First-principles data

wurtzite Al0.67Sc0.33N with Ga on 16.7% of the cation sites, (0001) film at -2% biaxial strain, one quasi-random Al24Sc16Ga8N48 cell, uniform polarization reversal through the layered hexagonal structure; r²SCAN+rVV10 (remark: this method missed its lab check; real films switch at far lower fields); forward-switching intrinsic E$_c$, from the steepest gradient of the energy–polarization path: 32.1 MV/cm; backward intrinsic coercive field (maximum-slope estimate from the switching path): 32.3 MV/cm
the gas-phase dissociative electron attachment e⁻ + SbMe2(NCO) → SbMe(NCO)⁻ + CH3; CCSD(T)//ωB97X-D3(BJ) (remark: not checked against measurements); thermodynamic energy threshold E$_{thr}$ at 0 K: 0.95 eV
Σ55 (9-52)[11-2] symmetric tilt grain boundary in fcc Ir; GGA-PBEsol (remark: not checked against measurements); W$_{sep}$: 4.85 J m-2
amorphous mixed oxide of indium, gallium and zinc in the atomic proportions 1:3:2, O atom (bonded to 2 Ga and 2 Zn; 2.79 Å from the defect) at an O vacancy holding two H (charge +2; as one H on metal and a hydroxyl; the missing O was bonded to 1 Ga and 3 Zn; nearest metals Ga at 1.7 Å, Zn at 2.1 Å, Zn at 2.2 Å, Zn at 2.7 Å and Ga at 3.0 Å); HSE06 on r²SCAN geometries (remark: such values missed their lab check; a learned potential made the glass; includes a lasting rearrangement of the glass); ¹⁷O quadrupole coupling C_Q (eQV_zz/h): 2.23 MHz